DFT results

Within DFT (r2SCAN), an O atom (bonded to 1 In, 1 Ga and 1 Zn; 2.96 Å from the defect) at interstitial H (charge -1; as a hydroxyl; nearest metals Zn at 2.1 Å, Ga at 2.4 Å, In at 2.5 Å, Zn at 2.6 Å and Zn at 2.7 Å) in InGaZnO4 in the amorphous state (remark: not checked against measurements; a learned potential made the glass; metals trap two of the electrons, and in HSE06 such forms are almost never as stable as charge +1; includes a lasting rearrangement of the glass; without the cell's charged background, about 0.2 eV higher per unit of positive charge; with the core hole its sign may differ) is found to have an initial-state contribution to the O 1s binding energy shift from the average over O atoms in the defect-free film of 0.14 eV and an O 1s binding energy shift without final-state effects, relative to the same atom in the absence of the defect of 0.31 eV.